First-principles data

Formula, Symmetry, System, Functional, μ(Re) in the lowest-energy state [Bohr magnetons], Ground-state relaxation volume [Å³], Shortest Re–B interatomic distance in the most stable configuration [Å]
hexagonal ZrB2, P6/mmm, interstitial Re diffusion, r2SCAN, 0, 31.1, 2.03